formula & space group & method & result \\
\hline
CuNiFeF6 & P42nm, no. 102 & r2SCAN+U & Ni quadrupolar coupling constant CQ (absolute value) 15.9 MHz; frequency of the uppermost Ni NQR line 7.94 MHz; EFG tensor eigenvalue Vzz for Fe 13.9 ×10²¹ V/m²; Fe-site field-gradient asymmetry parameter 0.09 \\
Sr2ZnBiSb & Cmc21, no. 36 & r2SCAN+rVV10 & Bi quadrupolar coupling constant CQ (absolute value) 397 MHz; frequency of the uppermost Bi NQR line 64.4 MHz; EFG tensor eigenvalue Vzz for Sb 18.8 ×10²¹ V/m²; Sb-site field-gradient asymmetry parameter 1; Sb quadrupolar coupling constant CQ (absolute value) 247 MHz; frequency of the uppermost Sb NQR line 65.4 MHz \\
BiTiTaO6 & P-31c, no. 163 & r2SCAN & Ti quadrupolar coupling constant CQ (absolute value) 3.02 MHz; frequency of the uppermost Ti NQR line 0.647 MHz; EFG tensor eigenvalue Vzz for Ta 7.83 ×10²¹ V/m²; Ta-site field-gradient asymmetry parameter 0.00; Ta quadrupolar coupling constant CQ (absolute value) 600 MHz; frequency of the uppermost Ta NQR line 129 MHz \\
LiSr2NH2 & Pnma, no. 62 & r2SCAN & N quadrupolar coupling constant CQ (absolute value) 0.880 MHz; frequency of the uppermost N NQR line 0.811 MHz \\